Computed values

| crystal | symmetry | method | shear modulus [GPa] | Young's modulus [GPa] | experiment |
|---|---|---|---|---|---|
| SrRu2As2 | I4/mmm, No. 139 | PBE | 41 | 103 | - |
| KLaO2 | P6_3/mmc, No. 194 | r²SCAN+rVV10 | 35 | 91 | - |
| NaAgMoO4 | Cmcm, No. 63 | r2SCAN | 22 | 57 | - |
| LaFe2Si3 | Cmcm, No. 63 | r2SCAN | 69 | 176 | - |
| Tl5Tm2Bi3Te10 | Cmcm | r²SCAN+rVV10 | 18 | 47 | - |
| MoRe2S4 | P-1 | r2SCAN | 39.8 | 96.8 | - |
| RbLiHfTe3 | P2_1/m, No. 11 | r²SCAN+rVV10 | 14 | 36 | - |
| CrIr3 | P6_3/mmc, No. 194 | PBE | 177.4 | 448 | - |
| Ti2Cu | I4/mmm, No. 139 | r2SCAN | 60 | 158 | - |
| Gd3SnB | Pm-3m, No. 221 | r2SCAN | 46 | 111 | - |
| KSbO2 | C2/c, No. 15 | r²SCAN+rVV10 | 21 | 52 | - |
| TaNbC2 | R-3m, No. 166 | PBE | 213 | 521 | - |
| NaBiF6 | R-3 | r2SCAN | 9 | 22 | - |
| ThAu2Ge2 | C2/m | r2SCAN | 36.5 | 98 | - |
| Mg2Ir2Ge | C2/c | r2SCAN | 44 | 118 | - |
| KRhZn4 | P4/mmm | r2SCAN | 10 | 27 | - |
| anti-K2NiF4-type Ca4As2O | - | r2SCAN | 46 | 111 | - |
| Ba2SrWO6 | P2_1/c, No. 14 | r2SCAN | 38.2 | 103 | - |
| GdAuSi | P-6m2, No. 187 | r2SCAN | 50 | 130 | - |
| potassium hexafluorotantalate | Fm-3m, No. 225 | r2SCAN | 5 | 15 | - |
| Ti5Ge3 | P6_3/mcm, No. 193 | r2SCAN | 88 | 217 | - |
| B1 beryllium oxide | - | r2SCAN | 159 | 397 | BeO (P63mc): Young's modulus = 310 GPa (ceramic); BeO (bromellite, P63mc): shear modulus = 161.8 GPa (ultrasonic) |
| GdAg2 | I4/mmm, No. 139 | PBE | 26 | 68 | - |
| VCr2Si6 | Immm, No. 71 | PBE | 148 | 351 | - |
| TaRu3Si | Cmcm | PBE | 55 | 153 | - |
| BaRhBi | P213 | r²SCAN+rVV10 | 14 | 39 | - |
| Zr2BeSiS | P-6m2 | r2SCAN | 98.7 | 239 | - |
| ScNiP | P-62m, No. 189 | r2SCAN | 83 | 210 | - |
| RbSi3As3 | Pmn21 | r2SCAN | 17 | 43 | - |
| PaBO4 | I41/amd | r2SCAN | 83 | 221 | - |
| RbPb2Lu4Te3 | R-3m | r2SCAN | 20 | 52 | - |
| lead dioxide | R-3m, No. 166 | r²SCAN+rVV10 | 36 | 95 | - |